{"compound": "reaction MoO2(acac)2* + O* → MoO2(acac)* + CH3C(O)2CHC(CH3)O* on Mo(111)", "system": "acac: acetylacetonate", "method": "rev-vdW-DF2", "remark": "this method missed its lab check; the saddle is only one stage's, and another may be higher; the barrier may be too low, as DFT didn't follow the whole path; DFT didn't follow the whole path", "energy barrier measured from the isolated adsorbed reactants [eV]": 1.24}